| formula | symmetry | case | functional | remark | result | experiment |
|---|---|---|---|---|---|---|
| Ba2ZrSe2S2 | Pbam, #55 | - | DFT-r2SCAN | - | energy of formation -2.05 eV per atom | - |
| AcNbO4 | P2/c | - | DFT-PBEsol | - | computed band gap 3.42 eV | - |
| CaYAlGeO6 | Ibca, #73 | - | DFT-r2SCAN | - | volume 12.0 Å³ per atom | - |
| LiAgCd2Ga2S6 | Pc, #7 | - | DFT-HSE06 | - | computed band gap 2.72 eV | - |
| Zn9Se8Cl2 | P-4m2 | - | DFT-HSE06 | - | computed band gap 2.64 eV | - |
| Ce3N4 | I-43d | - | DFT-HSE06 | - | net moment 0.00 μB per atom | - |
| K2InNbO5 (potassium indium niobium oxide) | Ima2, #46 | - | DFT-HSE06 | - | computed least direct gap 4.53 eV | - |
| Pd3Se2 (palladium selenide) | R32, #155 | - | DFT-r2SCAN | - | net moment 0.00 μB per atom | - |
| Si39C41 | Cm, #8 | - | DFT-HSE06 | - | volume 10.2 Å³ per atom | - |
| Ba4Al6O12(O2) | Cmc21, #36 | - | DFT-HSE06 | - | computed least direct gap 3.19 eV | - |
| KPa2TiP4 (potassium protactinium titanium phosphide) | R-3m, #166 | - | the learned potential PET-MAD, at its own relaxed structure and not DFT's | - | volume in a learned potential, at its own relaxed structure 22.44 Å³ per atom; formation energy in a learned potential, at its own relaxed structures -1.289 eV per atom; energy above rivals in a learned potential, at its own relaxed structures 82 meV per atom | - |
| Ca4RuO6 (calcium ruthenium oxide) | R-3c, #167 | - | DFT-r2SCAN | - | energy of formation -2.68 eV per atom | - |
| CsSrDySe3 (cesium strontium dysprosium selenide) | P21/c, #14 | - | DFT-r2SCAN | 4f moments left out | net moment 0.00 μB per atom | - |
| wurtzite MgTe | P63mc, #186 | - | DFT-HSE06 | - | computed band gap 3.30 eV | band gap = 3.49 eV (β, wurtzite, direct) |
| KBiTiO4 | P21/c | - | r2SCAN+rVV10 | - | computed band gap 2.79 eV | - |
| Sc3GaB4 (scandium gallium boride) | P-6m2, #187 | - | DFT-r2SCAN | - | net moment 0.00 μB per atom | - |
| Nb4SiS4 (110) surface | I4/mcm, #140 | - | DFT-PBEsol | - | surface energy 0.01 J/m² | - |
| Ti-Ag-Hg compound Ti6AgHg | Pm-3, #200 | - | r2SCAN+rVV10 | - | computed band gap 0.00 eV | - |
| NbMnSi (niobium manganese silicide) | P-62m, #189 | (20-21) surface | DFT-r2SCAN | - | surface energy 2.14 J/m² | - |
| MoPd2 | C2/m | - | DFT-r2SCAN | - | bulk modulus 216 GPa | - |
| AlSnF7 (aluminum tin fluoride) | Imma, #74 | - | DFT-r2SCAN | - | volume 14.2 Å³ per atom | - |
| Cs5LaBi4Te10 (cesium lanthanum bismuth telluride) | C2/m, #12 | - | DFT-HSE06 | - | computed band gap 1.99 eV | - |
| Ba3PbSe4 (barium lead selenide) | Pm-3m, #221 | (100) surface | r2SCAN+rVV10 | - | surface energy 0.38 J/m² | - |
| Ti4N5 (titanium nitride) | I4/m, #87 | - | DFT-r2SCAN | - | elongation of the equilibrium shape 1.02; flatness of the equilibrium shape 1; share of the equilibrium shape on its main form of face 52 %; mean surface energy of the equilibrium shape 1.33 J/m²; formation energy of a 5 nm particle -1.606 eV per atom; sphericity of the equilibrium shape 0.85 | - |